* CuPt-type In₀.₅Ga₀.₅P, neutral gallium vacancy (V_Ga), 28-atom cell: r2SCAN computed widest gap near the Fermi level 0.655 eV, computed gap between filled and empty levels 0.000 eV; vs experimental value: undoped In0.5Ga0.5P (CuPt-ordered, R3m): band gap 1.85 eV (298 K, ordered alloy, smallest gap observed)
* In3Al2AsSb4 [R3m]: PBE+D3(BJ) (remark: doubtful) density of states within about 0.2 eV of the Fermi level 0.030 states/eV per atom
* KAu₅ [#191], barium dopant on a potassium site (Ba_K), 1 in 6: PBE lattice constant a 5.815 Å, lattice constant c 4.543 Å, mean distance from the doped site to its 18 nearest neighbours 3.583 Å, change in volume per atom 0.504 %
* NbTiCN [I-4m2]: LDA density of states within about 0.4 eV of the Fermi level 0.349 states/eV per atom
* C₂As₂Te [#164]: PBEsol+D3(BJ) formation energy 0.82 eV per atom
* Sn2GeSe6 [R-3]: PBE+D3(BJ) volume 24.3 Å³ per atom
* ordered W₀.₇₅Mo₀.₂₅ [#166]: r2SCAN density of states within about 0.2 eV of the Fermi level 0.438 states/eV per atom, mean Fermi velocity 8.075 10⁵ m/s
* CrB-type YGe [Cmcm], (100) surface, 8.6 Å film: PET-MAD-S 1.6 (machine-learned potential) surface energy 1.62 J/m²
* monoclinic hafnium oxide (010) surface [#14], 10.3 Å film: PBEsol mean distance to the nearest neighbour 2.025 Å, distance between the film's outermost nuclei 9.339 Å, shortest distance between two atoms 1.911 Å
* Li4SiO4 [Cmcm]: MS2 (remark: doubtful: it includes the strain energy of another functional's geometry) formation energy -2.34 eV per atom; vs experimental value: Li4SiO4 (P21/m): formation enthalpy -552.5 kcal/mol (298 K)
* Ta₂NbC₂ [#166], vanadium dopant on a tantalum site, 1 in 14: PBE density of states within about 0.4 eV of the Fermi level 0.364 states/eV per atom
* ScIn2Al3N6 [P3m1], Sn substituting for In (site 1 of 2), 1 in 6: r2SCAN (remark: doubtful: it includes the strain energy of another functional's geometry) substitution energy 0.72 eV